First-principles data

formula	system	theory	remark	energy of the proposed path's top relative to the gas-phase reactant [eV]
reaction MoH2Cp2* → MoHCp2* + H* on Mo(321) precovered with 10.8 O per nm²	lateral cell area: 1.67 nm²	rev-vdW-DF2	this method missed its lab check on clean surfaces' barriers; no saddle, as the path falls straight to the products; the top lies below the separated reactants or products	-1.53